First-principles data

Au2 Co1 F8 (space group P2_1/c) by HSE → theoretical minimum direct energy gap 2.89 eV, bandgap calculated with spin–orbit coupling (SOC) 2.94 eV
TlCuZrSe3 (space group Cmcm) by r²SCAN → mean Bader charge on thallium atoms 0.64 e, mean Bader charge on copper atoms 0.33 e, mean Bader charge on zirconium atoms 2.01 e, mean Bader charge on selenium atoms -1.00 e
Be1 I4 In1 Rb1 (space group P2_1/m) by r2SCAN+rVV10 → average volume per atom 38 Å³/atom
Al3 N3 Ti2 V4 (space group C2/c) by r²SCAN → Ti 3d orbital occupancy per atom 2.8, occupied Ti 3d band centre relative to E_F -2.75 eV, V 3d orbital occupancy per atom 3.8, occupied V 3d band centre relative to E_F -2.45 eV, Al 3p orbital occupancy per atom 2.3, occupied Al 3p band centre relative to E_F -3.47 eV
CsRbZrO3 (space group C2/c) by HSE → theoretical bandgap energy 4.9 eV
Ag2 Hg1 O2 (space group P4_32_12) by GW (G₀W₀@r2SCAN) → Z_VBM 0.73, spectral weight of the quasiparticle peak at the CBM 0.75
Cu1 Se4 Y2 (space group P2_1/m) by r²SCAN → distance between the nearest copper and selenium atoms 2.35 angstrom, distance between the nearest yttrium and selenium atoms 2.84 angstrom
V2MoZn (space group P4/mmm) by r²SCAN → product of resistivity and electron mean free path along the least favourable axis 33.0 ×10⁻¹⁶ Ω m²
Ag2 F6 Ni1 (space group P4_2/mnm) by HSE → theoretical bandgap energy 1.4 eV
Al2 La3 Pd4 (space group C2/m) by r²SCAN → ε_2 at 3 eV excluding the intraband (Drude) term 9.7, ε_2 at 5 eV excluding the intraband (Drude) term 7.1
Ag1 F5 Fe1 (space group C2/c) by r2SCAN+U → stiffness matrix element C44 5.1 GPa, stiffness matrix element C55 26.2 GPa, stiffness matrix element C66 16.3 GPa, stiffness matrix element C15 -13.8 GPa, stiffness matrix element C25 23.0 GPa, stiffness matrix element C35 -16.2 GPa
C1 In2 N1 Zr4 (space group P-3m1) by r²SCAN → absorption cross section per unit volume of a small sphere in water from 400 to 700 nm 16 μm²/μm³, absorption cross section per unit volume of a small sphere in water from 700 to 1350 nm 4.7 μm²/μm³
Ca3Bi2Te6 (space group R-3m) by r2SCAN+rVV10 → zz component of the Bi electric-field-gradient tensor in its principal axis system 3.42 ×10²¹ V/m², asymmetry parameter η of the Bi EFG tensor 0.00, magnitude of e²qQ/h at the Bi site 34.9 MHz, highest Bi NQR frequency 5.82 MHz
Ir1 Mg4 Pd3 (space group P4/mmm) by r²SCAN → ε_2 at 3 eV excluding the intraband (Drude) term 7.8, ε_2 at 5 eV excluding the intraband (Drude) term 4.6
BaYS2 (space group R3m) by r2SCAN+rVV10 → zz component of the Ba electric-field-gradient tensor in its principal axis system -13.5 ×10²¹ V/m², asymmetry parameter η of the Ba EFG tensor 0.00, magnitude of e²qQ/h at the Ba site 77.2 MHz, highest Ba NQR frequency 38.6 MHz, zz component of the Y electric-field-gradient tensor in its principal axis system 0.34 ×10²¹ V/m², asymmetry parameter η of the Y EFG tensor 0.00
SrY3Zn4 (space group P4/mmm) by r²SCAN → reflectance (λ = 450 nm) 50 %, reflectance (λ = 550 nm) 51 %, reflectance (λ = 633 nm) 51 %, reflectance (λ = 650 nm) 51 %
Co1 Ge2 Mn2 Rh1 Ti2 (space group P-4m2) by r²SCAN → magnitude of e²qQ/h at the Ge site 3.65 MHz, highest Ge NQR frequency 0.558 MHz
C12H18Cl3NO2Si2Ti (space group P-1) by r2SCAN+rVV10 → E_hull 261 meV per atom, cohesive energy 4.59 eV atom⁻¹, calculated density 1.54 g/cm^3
O8 Pd3 Sr2 (space group R-3m) by r²SCAN → Pugh's ductility index (B/G) 2.98, compressional wave velocity 5.54 km s⁻¹, v_t 2.67 km s⁻¹, mean sound speed 3.00 km s⁻¹, Debye temperature (Θ_D) 371 K, minimum lattice contribution to the thermal conductivity 1.0 W m-1 K-1
C6 Hf5 Sc1 (space group C2/m) by r²SCAN → Fermi-level DOS including spin-orbit effects 0.24 per eV per atom, E_coh (SOC) 7.63 eV atom⁻¹
Au10 Ba1 Bi1 (space group Pmmm) by r²SCAN → average volume per atom 21 Å³/atom
In1 Na3 Sb2 (space group P2_1/c) by HSE → theoretical bandgap energy 0.9 eV
Pt9 Sb1 Zn2 (space group P4/mmm) by r²SCAN → electronic DOS at the Fermi energy 0.59 per eV per atom
Au1 Pd1 Sn4 (space group P4/mmm) by r²SCAN → width of the hyperbolic frequency range 0.00 eV, average imaginary part of the interband relative permittivity (800–2500 nm) 37